Calculated properties

Calculations on the gas-phase oxidative addition of PH$_3$ to Pt(CH$_3$)$_2$ to form PtH(CH$_3$)$_2$(PH$_2$) with ωB97X-D3(BJ) (remark: a species has a lower, rearranged form; a species is a high-lying triplet, not what would really form) yield a Hirshfeld atomic charge q(Pt) in the product of 0.28 e.
Calculations on the oxidative addition PtCl2(CO)(g) + HBr(g) → PtHBrCl2(CO)(g) with ωB97X-D3(BJ) yield a Hirshfeld atomic charge q(Pt) in the product of 0.47 e.